Simulation summary

Task: estimate the r2SCAN meta-GGA result for Zr4Si5Se (space group Cmcm).
Answer: elongation of the Wulff polyhedron 1.14, flatness of the minimum-surface-energy crystal shape 4.6, fractional area of the dominant set of symmetry-equivalent faces on the Wulff polyhedron 70 %, weighted surface energy γ̄ (Wulff shape) 0.61 J/m², 5 nm particle formation energy -0.755 eV per atom and ECS sphericity 0.62

Task: estimate the r2SCAN meta-GGA result for the (100) surface of ScAg3 (space group I4/mmm).
Answer: vacuum work function 3.9 eV

Task: estimate the r2SCAN meta-GGA result for the Hᵢ defect in tetragonal iron palladium (space group P4/mmm).
Answer: binding energy of a single interstitial H atom 0.19 eV, volume occupied by a single inserted H atom 2.1 Å3, change in total magnetization of the cell upon insertion of one H atom -0.34 μ_B and total moment difference M_tot(host) − M_tot(host + one H atom) 0.34 μ_B

Q: What does HSE06 with spin-orbit coupling give for tetragonal GaB₄As₅ (space group I4̄)?
A: The ΔEg (smallest vertical gap minus band gap, HSE06 with SOC) is 0.93 eV and the HSE06 band gap reduction due to spin-orbit coupling is 0.09 eV.

Task: estimate the r2SCAN meta-GGA result for a (113)-oriented tetragonal Pt₂RhO₆ surface (space group P4₂/mnm).
Answer: γ_surf 2.2 J/m²

Q: What does r2SCAN meta-GGA give for hexagonal Sr₁₀V₆O₂₅ (space group P6̄)?
A: The self-trapping energy EST of a hole is 0.85 eV and the hole polaron level above the VBM is 1.70 eV.

Q: What does r²SCAN+rVV10 give for Ba3SbTe (space group P3m1)?
A: The ΔHf is -1.3 eV per atom.

Task: estimate the r2SCAN meta-GGA result for Y2RuIr (space group Pmma).
Answer: magnetic moment per atom 0.0 Bohr magnetons per atom

Task: estimate the r2SCAN meta-GGA result for rhombohedral Cd₄Al₆O₁₃ (space group R3̄).
Answer: magnetic moment per atom 0.0 Bohr magnetons per atom

Task: estimate the r2SCAN meta-GGA result for the (102) surface of V2W (space group I4/mmm).
Answer: γ_surf 3.1 J/m²

Q: What does r²SCAN+rVV10 give for rhombohedral Sr₅Bi₂Te₂ (space group R3̄m)?
A: The rigidity modulus is 16 GPa and the Young's modulus is 41 GPa.

Task: estimate the r²SCAN+U result for monoclinic yttrium cobaltite (space group P2₁/m).
Answer: mass per unit volume 5.73 g/cm3 and ΔE vs. competing phases -10 meV/atom

Q: What does r²SCAN+U give for monoclinic Ba₄La₈Zn₃SnO₂₀ (space group P2)?
A: The ΔHf is -3.1 eV per atom.

Q: What does r²SCAN+rVV10 give for orthorhombic ordered In₀.₅Ga₀.₅As (space group Pmc2₁)?
A: The ΔHf is -0.4 eV per atom.

Task: estimate the r2SCAN meta-GGA result for a (110)-oriented tetragonal Mg₅Rh₂Pt₄Tl surface (space group P4/mmm) (remark: on (110), S next to Mg and Rh, H to Pt).
Answer: adsorption energy ΔE_ads of H₂S dissociated into neighboring fragments, calculated with r2SCAN -1.65 eV

Q: What does r²SCAN+rVV10 give for tetragonal RhIn₂Sn (space group P4₂/mnm)?
A: The mass per unit volume is 8.44 g/cm3, the ΔE vs. competing phases is 148 meV/atom, the cohesion energy is 3.89 eV per atom and the DOS at EF is 0.45 per eV per atom.